Simulation summary

Q: What does r2SCAN give for Nb6GaGe in Pm-3?
A: The Nb-site Vzz is 10.4 ×10²¹ V/m², the Nb-site field-gradient asymmetry parameter is 0.01, the Nb quadrupolar coupling constant CQ (absolute value) is 80.6 MHz, the highest NQR transition frequency for Nb is 13.4 MHz, the Ga-site Vzz is 0.00 ×10²¹ V/m² and the Ge-site Vzz is 0.00 ×10²¹ V/m².

Q: What does r2SCAN give for Nb12Ge3As in Pmmm?
A: The As-site Vzz is 0.19 ×10²¹ V/m², the As-site field-gradient asymmetry parameter is 0.03, the As quadrupolar coupling constant CQ (absolute value) is 1.46 MHz and the highest NQR transition frequency for As is 0.730 MHz.

Q: What does r2SCAN give for InTi2 in Cmcm?
A: The In-site Vzz is 11.9 ×10²¹ V/m², the In-site field-gradient asymmetry parameter is 0.22, the In quadrupolar coupling constant CQ (absolute value) is 222 MHz and the highest NQR transition frequency for In is 36.8 MHz.

Task: estimate the r2SCAN+rVV10 result for C22H13BrO3 in P-1.
Answer: Br-site Vzz 73.9 ×10²¹ V/m², Br-site field-gradient asymmetry parameter 0.17, Br quadrupolar coupling constant CQ (absolute value) 551 MHz and highest NQR transition frequency for Br 277 MHz

Task: estimate the r2SCAN result for TiZr14Sc in Amm2.
Answer: Sc-site Vzz -0.51 ×10²¹ V/m², Sc-site field-gradient asymmetry parameter 0.41, Sc quadrupolar coupling constant CQ (absolute value) 2.69 MHz, highest NQR transition frequency for Sc 0.567 MHz, Ti-site Vzz -0.81 ×10²¹ V/m² and Ti-site field-gradient asymmetry parameter 0.36

Task: estimate the r2SCAN+U result for PuKCsBr6 in Cc.
Answer: Cs-site Vzz 1.30 ×10²¹ V/m², Cs-site field-gradient asymmetry parameter 0.49, Cs quadrupolar coupling constant CQ (absolute value) 0.108 MHz, highest NQR transition frequency for Cs 0.023 MHz, K-site Vzz 0.31 ×10²¹ V/m² and K-site field-gradient asymmetry parameter 0.52

Task: estimate the r2SCAN result for InAgMg3 in Pm-3m.
Answer: Ag-site Vzz -5.10 ×10²¹ V/m², Ag-site field-gradient asymmetry parameter 0.00, In-site Vzz -5.49 ×10²¹ V/m², In-site field-gradient asymmetry parameter 0.00, In quadrupolar coupling constant CQ (absolute value) 103 MHz and highest NQR transition frequency for In 17.1 MHz

Task: estimate the r2SCAN result for Na3SbO9P2 in P2_12_12_1.
Answer: Sb-site Vzz -8.62 ×10²¹ V/m², Sb-site field-gradient asymmetry parameter 0.18, Sb quadrupolar coupling constant CQ (absolute value) 113 MHz and highest NQR transition frequency for Sb 33.7 MHz

Q: What does r2SCAN give for FeAsP in P2/m?
A: The As-site Vzz is -19.3 ×10²¹ V/m², the As-site field-gradient asymmetry parameter is 0.60, the As quadrupolar coupling constant CQ (absolute value) is 145 MHz, the highest NQR transition frequency for As is 77.0 MHz, the P-site Vzz is -8.11 ×10²¹ V/m² and the P-site field-gradient asymmetry parameter is 0.55.

Task: estimate the r2SCAN+rVV10 result for MgNpBr6 in C2/m.
Answer: Mg-site Vzz 0.97 ×10²¹ V/m², Mg-site field-gradient asymmetry parameter 0.03, Mg quadrupolar coupling constant CQ (absolute value) 4.68 MHz and highest NQR transition frequency for Mg 1.40 MHz

Q: What does r2SCAN give for SnMg2F6 in P-31m?
A: The Mg-site Vzz is 0.40 ×10²¹ V/m², the Mg-site field-gradient asymmetry parameter is 0.00, the Mg quadrupolar coupling constant CQ (absolute value) is 1.94 MHz, the highest NQR transition frequency for Mg is 0.581 MHz, the Sn-site Vzz is -2.05 ×10²¹ V/m² and the Sn-site field-gradient asymmetry parameter is 0.00.

Task: estimate the r2SCAN+rVV10 result for Sn2LiAs3 in Cc.
Answer: Li-site Vzz -0.068 ×10²¹ V/m², Li-site field-gradient asymmetry parameter 0.93, Li quadrupolar coupling constant CQ (absolute value) 0.066 MHz and highest NQR transition frequency for Li 0.037 MHz

Q: What does r2SCAN give for Sr2NpO5(OH) in P1?
A: The Np-site Vzz is 58.5 ×10²¹ V/m², the Np-site field-gradient asymmetry parameter is 0.92, the H-site Vzz is 3.58 ×10²¹ V/m², the H-site field-gradient asymmetry parameter is 0.03, the H quadrupolar coupling constant CQ (absolute value) is 0.247 MHz and the highest NQR transition frequency for H is 0.187 MHz.

Q: What does r2SCAN give for Ti4GaSnN2 in P-6m2?
A: The N-site Vzz is 0.09 ×10²¹ V/m², the N-site field-gradient asymmetry parameter is 0.00, the N quadrupolar coupling constant CQ (absolute value) is 0.043 MHz and the highest NQR transition frequency for N is 0.033 MHz.

Task: estimate the r2SCAN result for TiUO5 in C2/c.
Answer: U-site Vzz 51.4 ×10²¹ V/m², U-site field-gradient asymmetry parameter 0.21, Ti-site Vzz 7.76 ×10²¹ V/m², Ti-site field-gradient asymmetry parameter 0.39, Ti quadrupolar coupling constant CQ (absolute value) 46.3 MHz and highest NQR transition frequency for Ti 9.77 MHz

Q: What does r2SCAN+rVV10 give for ScCsP2Se3S4 in C2?
A: The Cs-site Vzz is 4.21 ×10²¹ V/m², the Cs-site field-gradient asymmetry parameter is 0.73, the Cs quadrupolar coupling constant CQ (absolute value) is 0.349 MHz, the highest NQR transition frequency for Cs is 0.071 MHz, the Sc-site Vzz is 0.79 ×10²¹ V/m² and the Sc-site field-gradient asymmetry parameter is 0.73.

Task: estimate the r2SCAN+rVV10 result for SnZn2Te4 in P-42m.
Answer: Te-site Vzz 42.0 ×10²¹ V/m² and Te-site field-gradient asymmetry parameter 0.58

Task: estimate the r2SCAN result for Sn2GaIn6 in C2/m.
Answer: Ga-site Vzz 3.98 ×10²¹ V/m², Ga-site field-gradient asymmetry parameter 0.02, Ga quadrupolar coupling constant CQ (absolute value) 16.5 MHz, highest NQR transition frequency for Ga 8.23 MHz, Sn-site Vzz 5.96 ×10²¹ V/m² and Sn-site field-gradient asymmetry parameter 0.01

Task: estimate the r2SCAN+rVV10 result for Y2LaCaTe4 in P2/m.
Answer: Ca-site Vzz -0.03 ×10²¹ V/m², La-site Vzz 0.64 ×10²¹ V/m², La-site field-gradient asymmetry parameter 0.06, La quadrupolar coupling constant CQ (absolute value) 3.17 MHz and highest NQR transition frequency for La 0.679 MHz

Q: What does r2SCAN+rVV10 give for PdBa3As in P2_1/c?
A: The As-site Vzz is 2.33 ×10²¹ V/m², the As-site field-gradient asymmetry parameter is 0.74, the As quadrupolar coupling constant CQ (absolute value) is 17.5 MHz and the highest NQR transition frequency for As is 9.53 MHz.

Q: What does r2SCAN give for Ga3Zn2Mg8 in Cmmm?
A: The Zn-site Vzz is 2.59 ×10²¹ V/m², the Zn-site field-gradient asymmetry parameter is 0.10, the Zn quadrupolar coupling constant CQ (absolute value) is 7.64 MHz and the highest NQR transition frequency for Zn is 2.29 MHz.

Q: What does r2SCAN+rVV10 give for PaKRb2Cl8 in P2/m?
A: The Rb-site Vzz is 5.45 ×10²¹ V/m², the Rb-site field-gradient asymmetry parameter is 0.21, the Rb quadrupolar coupling constant CQ (absolute value) is 17.6 MHz, the highest NQR transition frequency for Rb is 8.86 MHz, the K-site Vzz is -3.05 ×10²¹ V/m² and the K-site field-gradient asymmetry parameter is 0.38.

Task: estimate the r2SCAN result for Pt5Mg2Li in I4/mmm.
Answer: Li-site Vzz -0.13 ×10²¹ V/m², Li-site field-gradient asymmetry parameter 0.00, Li quadrupolar coupling constant CQ (absolute value) 0.125 MHz, highest NQR transition frequency for Li 0.063 MHz, Mg-site Vzz 1.21 ×10²¹ V/m² and Mg-site field-gradient asymmetry parameter 0.20

Q: What does r2SCAN give for Mn2FeCuN in P4/mmm?
A: The Cu-site Vzz is 0.07 ×10²¹ V/m², the Cu-site field-gradient asymmetry parameter is 0.00, the Cu quadrupolar coupling constant CQ (absolute value) is 0.358 MHz, the highest NQR transition frequency for Cu is 0.179 MHz, the N-site Vzz is -0.67 ×10²¹ V/m² and the N-site field-gradient asymmetry parameter is 0.00.

Task: estimate the r2SCAN result for Pd2CuAl in I4/mmm.
Answer: Pd-site Vzz 4.95 ×10²¹ V/m², Pd-site field-gradient asymmetry parameter 0.00, Pd quadrupolar coupling constant CQ (absolute value) 79.0 MHz, highest NQR transition frequency for Pd 23.7 MHz, Cu-site Vzz -1.84 ×10²¹ V/m² and Cu-site field-gradient asymmetry parameter 0.00

Task: estimate the r2SCAN+rVV10 result for C6O10N10F2 in P2_1/c.
Answer: F-site Vzz 29.6 ×10²¹ V/m² and F-site field-gradient asymmetry parameter 0.04

Q: What does r2SCAN give for ZnPd2Ti in Pmmn?
A: The Ti-site Vzz is 0.65 ×10²¹ V/m², the Ti-site field-gradient asymmetry parameter is 0.70, the Ti quadrupolar coupling constant CQ (absolute value) is 3.90 MHz, the highest NQR transition frequency for Ti is 0.793 MHz, the Pd-site Vzz is 2.49 ×10²¹ V/m² and the Pd-site field-gradient asymmetry parameter is 0.46.

Q: What does r2SCAN give for La2Au2SnGe in P3m1?
A: The Sn-site Vzz is -1.21 ×10²¹ V/m², the Sn-site field-gradient asymmetry parameter is 0.00, the Ge-site Vzz is -4.53 ×10²¹ V/m², the Ge-site field-gradient asymmetry parameter is 0.00, the Ge quadrupolar coupling constant CQ (absolute value) is 21.5 MHz and the highest NQR transition frequency for Ge is 3.58 MHz.

Q: What does r2SCAN give for UPdBa2O6 in C2/m?
A: The Ba-site Vzz is -6.09 ×10²¹ V/m², the Ba-site field-gradient asymmetry parameter is 0.38, the Ba quadrupolar coupling constant CQ (absolute value) is 34.8 MHz, the highest NQR transition frequency for Ba is 17.8 MHz, the U-site Vzz is 21.5 ×10²¹ V/m² and the U-site field-gradient asymmetry parameter is 0.83.

Task: estimate the r2SCAN result for InAgTi4 in Cmmm.
Answer: Ag-site Vzz -11.1 ×10²¹ V/m², Ag-site field-gradient asymmetry parameter 0.02, In-site Vzz -13.7 ×10²¹ V/m², In-site field-gradient asymmetry parameter 0.03, In quadrupolar coupling constant CQ (absolute value) 255 MHz and highest NQR transition frequency for In 42.5 MHz

Task: estimate the r2SCAN result for Al3Pd2RhHf3 in P-62m.
Answer: Hf-site Vzz -11.3 ×10²¹ V/m², Hf-site field-gradient asymmetry parameter 0.39, Hf quadrupolar coupling constant CQ (absolute value) 918 MHz, highest NQR transition frequency for Hf 194 MHz, Rh-site Vzz -6.34 ×10²¹ V/m² and Rh-site field-gradient asymmetry parameter 0.00

Q: What does r2SCAN give for Rh3Ni in I4/mmm?
A: The Ni-site Vzz is -1.08 ×10²¹ V/m², the Ni-site field-gradient asymmetry parameter is 0.00, the Ni quadrupolar coupling constant CQ (absolute value) is 4.22 MHz and the highest NQR transition frequency for Ni is 2.11 MHz.